{"compound": "Cu2MgSi4O12", "space_group": "P-1", "method": "r²SCAN", "electron mass (at 12° from [110]) [m_e]": 2.8, "electron mass (at 22° from [1−1−1]) [m_e]": 6.0, "electron mass (at 23° from [1−11]) [m_e]": 11}
{"compound": "Zr6ZnGa5", "space_group": "Immm, orthorhombic", "method": "r²SCAN", "states at the Fermi level per eV per atom of its element (Zr 4d)": 0.99, "states at the Fermi level per eV per atom of its element (Zn 3d)": 0.016, "states at the Fermi level per eV per atom of its element (Ga 4s)": 0.032, "states at the Fermi level per eV per atom of its element (Ga 4p)": 0.23}
{"compound": "Cs2NbNiS4", "space_group": "Fddd, orthorhombic", "method": "r2SCAN+rVV10", "quadrupole coupling size (Ni) [MHz]": 67.6, "highest NQR line (Ni) [MHz]": 33.9, "field gradient Vzz (Nb) [×10²¹ V/m²]": -8.02, "field gradient's asymmetry (Nb)": 0.25, "quadrupole coupling size (Nb) [MHz]": 62.1, "highest NQR line (Nb) [MHz]": 10.3}
{"compound": "Sc2IrPt", "space_group": "P4/mmm", "method": "r²SCAN", "field gradient Vzz (Sc) [×10²¹ V/m²]": -0.63, "field gradient's asymmetry (Sc)": 0.00, "quadrupole coupling size (Sc) [MHz]": 3.35, "highest NQR line (Sc) [MHz]": 0.717}
{"compound": "ordered Ba0.5Ca0.5Sb2", "space_group": "Pm, monoclinic", "method": "HSE06", "computed band gap with spin-orbit coupling [eV]": 0.00}
{"compound": "RbCdInBr6", "space_group": "P312, trigonal", "method": "r2SCAN+SOC", "valence spin splitting [meV]": 0.00, "conduction spin splitting [meV]": 0.00}
{"compound": "SrPdAl9", "space_group": "P63/mmc, hexagonal", "method": "r²SCAN", "energy of formation [eV per atom]": -0.3}
{"compound": "Y5SeS5", "space_group": "C2/m, monoclinic", "method": "r²SCAN", "elastic constant (C46) [GPa]": -1.5}
{"compound": "InCrUO6", "space_group": "P-31c, trigonal", "method": "r2SCAN+U", "energy of formation [eV per atom]": -2.6}
{"compound": "Zr(Se2O5)(SeO4)", "space_group": "Cc, monoclinic", "method": "HSE06", "computed least direct gap [eV]": 4.96, "computed band gap with spin-orbit coupling [eV]": 4.91}
{"compound": "BiPoCl", "space_group": "P3m1", "method": "r2SCAN+rVV10", "electron density of states mass [m_e]": 0.15, "effective density of conduction states at 300 K [per cm³]": 1.5e+18, "distance to the next conduction band [eV]": 1.17, "hole mass [m_e]": 0.61, "hole density of states mass [m_e]": 0.83, "effective density of valence states at 300 K [per cm³]": 1.9e+19}
{"compound": "SrMg5Ge2", "space_group": "Immm, orthorhombic", "method": "r²SCAN", "interband ε2 (3 eV)": 21, "interband ε2 (5 eV)": 3.8}